DFT results

MnCoNiSe3 in P21/m, sheet, 1 layer by rVV10 (remark: doubtful) => N(E) within ~0.2 eV of E_F 0.613 states/eV per atom, spin polarisation near the Fermi level 35.92 %, highest spin magnetic moment among all atomic sites 2.776 Bohr magnetons
Y2ScAg in P4/mmm, no. 123 by DFT (r2SCAN) => lattice constant a 3.543 angstrom, unit cell dimension c 8.482 angstrom
Li4CuNCl2 in Immm, no. 71, (100) slab, 9.0 Å thick layer by hybrid DFT (HSE06) => calculated minimum direct energy gap 0.611 eV
Ti3MoRh2 in P-3m1, no. 164 by HSEsol => N(E) within ~0.4 eV of E_F 0.284 states/eV per atom
CaLaZn in I4mm, (110) surface, 12.7 Å film by DFT-PBEsol => γ_surf 0.78 J/m2
ordered InSe0.75S0.25 in P2/m, no. 10 by PET-OMAD-S+D3(BJ) (machine-learned potential) => Hill-averaged shear modulus G_H 17.39 GPa, Young's modulus (Voigt–Reuss–Hill average) 44.87 GPa, Poisson's ratio (Hill) 0.290
Ca3PtGa3Sn2 in P-62m, no. 189 by hybrid DFT (HSE06) => calculated energy band gap 0.00 eV
LiMnPt2Sn2 in P-4m2, no. 115 by LDA+SOC => N(E) within ~0.4 eV of E_F 0.598 states/eV per atom, highest spin magnetic moment among all atomic sites 3.525 Bohr magnetons, max. abs. orbital moment on a single atom 0.038 Bohr magnetons
ordered MoS0.5Te1.5 in P-6m2, no. 187, Nb_Mo defect (site 1 of 3), sublattice concentration 1/12 by DFT (r2SCAN) (remark: doubtful: it includes the strain energy of another functional's geometry) => substitution energy -1.60 eV
NiTaO4 in I41md by PBEsol+DMFT => largest screened d-shell local moment in the paramagnetic phase 0.873 Bohr magnetons, largest unscreened (instantaneous) d-shell local moment 1.401 Bohr magnetons
HfIr3B4 in P-3, no. 147, V_Hf (q = 0) defect, calculated in a cell of 48 atoms by DFT (r2SCAN) => N(E) within ~0.4 eV of E_F 0.174 states/eV per atom
Hf2S3Se in P21/m by DFT (LDA) (remark: doubtful: it includes the strain energy of another functional's geometry) => formation enthalpy -1.60 eV atom⁻¹
Ba2ZnGa3Al4 in C222, Cd substituting for Ga (5-fold site), 1 in 9 by DFT (r2SCAN) => N(E) within ~0.4 eV of E_F 0.302 states/eV per atom
RbSb in P212121, Sn substituting for Sb (7-fold site), 1 in 16 by DFT (r2SCAN) (remark: doubtful) => calculated widest DOS gap near the Fermi level E_F 0.369 eV [measured: undoped RbSb (P212121): band gap = 0.88 eV]
ZnInNO in Pmc2_1, no. 26, Ga_In defect, sublattice concentration 1/8 by r²SCAN+rVV10 => calculated widest DOS gap near the Fermi level E_F 0.248 eV, calculated energy separation between the highest filled and lowest empty states 0.248 eV
Fe2CoAl4 in I4/mmm, Ni substituting for Al, 1 in 16 by DFT (r2SCAN) => substitution energy 1.69 eV
Nb4W3C3N4 in P3m1, no. 156 by WC (remark: doubtful: it includes the strain energy of another functional's geometry) => formation enthalpy -0.74 eV atom⁻¹
ordered InP0.625Sb0.375 in P1, no. 1, Se_Sb defect (site 1 of 3), sublattice concentration 1/6 by r²SCAN+SOC (remark: doubtful: it includes the strain energy of another functional's geometry) => substitution energy -0.37 eV
AuCu5Ga2 in I4/mmm, no. 139, Ni_Cu defect (next to 8 Cu and 4 Ga), sublattice concentration 1/20 by DFT-PBEsol => N(E) within ~0.4 eV of E_F 0.320 states/eV per atom
Co2Ni3As2, (010) film, ≈11-Å-thick layer with the outermost Co substituted by Fe, indices in the ordered crystal's lattice basis by N12 => net magnetic moment μ 0.37 Bohr magnetons per atom
Rh4Ni in R-3m, no. 166, (0001) slab, 10.7 Å thick layer by DFT-PBEsol => N(E) within ~0.2 eV of E_F 1.748 states/eV per atom, spin polarisation near the Fermi level -11.87 %, highest spin magnetic moment among all atomic sites 0.511 Bohr magnetons
CuAl2-type AgIn2, Be_In defect, sublattice concentration 1/16 by DFT-PBEsol => substitution energy 1.37 eV
Bi3S4 in R-3m, no. 166, I_S defect (3-fold site), sublattice concentration 1/16 by rVV10 => substitution energy 0.39 eV
La6Co2N in C2/m, no. 12, (110) slab, 7.5 Å thick layer by r²SCAN+rVV10+SOC (remark: doubtful: it includes the strain energy of another functional's geometry) => γ_surf 0.73 J/m2